{"compound": "amorphous silicon oxycarbide with 9% C and no H (modelled as Si42C10O64)", "system": "reaction Si-O + H2O → Si-OH + H-O of one molecule with one Si-O bond, at one 1.63 Å bond picked as typical, with the attacked Si bonded to 4 O, and the leaving O to 2 Si at an angle of 134° to the bond, at the transition state", "method": "r2SCAN+rVV10", "remark": "the glass is a bond-switching model; the attacked bond doesn't fully break", "imaginary frequency ω_i of the unstable mode in an otherwise rigid glass [cm⁻¹]": 780, "Si–O distance for the scissile bond (attacked to departing atom) [Å]": 1.89, "distance between the attacked Si and the O of the molecule [Å]": 1.82, "distance of the transferred hydrogen atom from the molecule's oxygen atom [Å]": 1.26, "interatomic distance between the departing O and the migrating H [Å]": 1.16}
{"compound": "borophosphosilicate glass with three B and two P to 14 Si (modelled as Si28B6P4O75)", "system": "reaction P-O + NH3 → P-NH2 + H-O of one molecule with one P-O bond, at one 1.58 Å bond picked for a low transition state and for a low product, with the attacked P bonded to 4 O, and the leaving O to 1 P and 1 Si at an angle of 122° to the bond, at the transition state", "method": "r2SCAN+rVV10", "remark": "the glass is a bond-switching model", "imaginary frequency ω_i of the unstable mode in an otherwise rigid glass [cm⁻¹]": 184, "P–O distance for the scissile bond (attacked to departing atom) [Å]": 2.27, "distance between the attacked P and the N of the molecule [Å]": 1.79, "distance of the transferred hydrogen atom from the molecule's nitrogen atom [Å]": 1.06, "interatomic distance between the departing O and the migrating H [Å]": 1.62}
{"compound": "amorphous fluorinated silicon oxide (SiOF) with 7 at.% fluorine (simulation cell Si36F8O68)", "system": "reaction Si-O + HF → Si-F + H-O of one molecule with one Si-O bond, transition structure for scission of a representative 1.62 Å bond in a 150° Si–O–Si bridge, target Si bound to 4 O, departing O to 2 Si", "method": "r2SCAN+rVV10", "remark": "the glass is a bond-switching model", "imaginary frequency ω_i of the unstable mode in an otherwise rigid glass [cm⁻¹]": 306, "Si–O distance for the scissile bond (attacked to departing atom) [Å]": 1.81, "distance between the attacked Si and the F of the molecule [Å]": 1.90, "distance of the transferred hydrogen atom from the molecule's fluorine atom [Å]": 1.27, "interatomic distance between the departing O and the migrating H [Å]": 1.11}
{"compound": "amorphous phase of Al2SiO5", "system": "reaction Si-O + NH3 → Si-NH2 + H-O of one molecule with one Si-O bond, at one 1.57 Å bond picked for a low transition state, with the attacked Si bonded to 4 O, and the leaving O to 1 Si and 1 Al at an angle of 147° to the bond, at the transition state", "method": "r2SCAN+rVV10", "remark": "a learned potential made the glass; other bonds change too; the attacked bond doesn't fully break", "imaginary frequency ω_i of the unstable mode in an otherwise rigid glass [cm⁻¹]": 213, "Si–O distance for the scissile bond (attacked to departing atom) [Å]": 1.68, "distance between the attacked Si and the N of the molecule [Å]": 2.33, "distance of the transferred hydrogen atom from the molecule's nitrogen atom [Å]": 1.76, "interatomic distance between the departing O and the migrating H [Å]": 1.01}
{"compound": "glassy SiO_x at x = 1.75 (Si40O70 structural model)", "system": "reaction Si-O + HF → Si-F + H-O of one molecule with one Si-O bond, at the saddle point for breaking one 1.63 Å bond between the attacked Si (bonded to 4 O) and the leaving O (bonded to 2 Si, bond angle 119°), selected for its low transition state", "method": "r2SCAN+rVV10", "remark": "the glass is a bond-switching model; the attacked bond doesn't fully break", "imaginary frequency ω_i of the unstable mode in an otherwise rigid glass [cm⁻¹]": 603, "Si–O distance for the scissile bond (attacked to departing atom) [Å]": 1.74, "distance between the attacked Si and the F of the molecule [Å]": 2.02, "distance of the transferred hydrogen atom from the molecule's fluorine atom [Å]": 1.26, "interatomic distance between the departing O and the migrating H [Å]": 1.13}
{"compound": "a-SiCN:H (39 at.% H, Si36N22C28H54)", "system": "reaction Si-H + CH3OH → Si-OCH3 + H2 of one molecule with one Si-H bond, at one 1.49 Å bond picked as typical, with the attacked Si bonded to 2 H and 2 C, and the leaving H to 1 Si, at the transition state", "method": "r2SCAN+rVV10", "remark": "the glass is a bond-switching model", "imaginary frequency ω_i of the unstable mode in an otherwise rigid glass [cm⁻¹]": 1015, "Si–H distance for the scissile bond (attacked to departing atom) [Å]": 1.72, "distance between the attacked Si and the O of the molecule [Å]": 2.00, "distance of the transferred hydrogen atom from the molecule's oxygen atom [Å]": 1.30, "H–H distance between the leaving and transferred atoms [Å]": 0.94}
{"compound": "amorphous SiO2 with one OH group to six Si (modelled as Si36O75H6)", "system": "reaction Si-OH + H2 → Si-H + H2O of one molecule with one Si-OH bond, at one 1.62 Å bond picked as typical, with the attacked Si bonded to 4 O, and the leaving O to 1 H and 1 Si at an angle of 124° to the bond, at the transition state", "method": "r2SCAN+rVV10", "remark": "the glass is a bond-switching model", "imaginary frequency ω_i of the unstable mode in an otherwise rigid glass [cm⁻¹]": 1211, "Si–O distance for the scissile bond (attacked to departing atom) [Å]": 1.81, "distance of the molecule's attacking hydrogen atom from the attacked silicon atom [Å]": 1.72, "d(H_attacking–H_transferred) [Å]": 1.11, "interatomic distance between the departing O and the migrating H [Å]": 1.14}
{"compound": "phosphosilicate glass with one P to eight Si (modelled as Si32P4O74)", "system": "reaction P=O + H2O → P(OH)-OH of one molecule with one P=O bond, at one 1.45 Å bond picked as typical, with the attacked P bonded to O at 1.45, O at 1.55, O at 1.55 and O at 1.59 Å, and the double bond's O to 1 P, at the transition state", "method": "r2SCAN+rVV10", "remark": "the glass is a bond-switching model", "imaginary frequency ω_i of the unstable mode in an otherwise rigid glass [cm⁻¹]": 1004, "distance from the attacked P to the double bond's O [Å]": 1.53, "distance between the attacked P and the O of the molecule [Å]": 2.06, "distance of the transferred hydrogen atom from the molecule's oxygen atom [Å]": 1.34, "distance from the double bond's O to the transferred H [Å]": 1.14}